First-principles data

PBEsol gives Ta2OsIr2NiZn2 [#21] (under 5 GPa pressure) a near-Fermi-level density of states (DOS, window half-width ≈ 0.4 eV) of 0.413 states/eV per atom.

r2SCAN+D3(BJ) predicts that PtSSe [#156] (under 1.5 GPa pressure) has a near-Fermi-level density of states (DOS, window half-width ≈ 0.4 eV) of 0.199 states/eV per atom.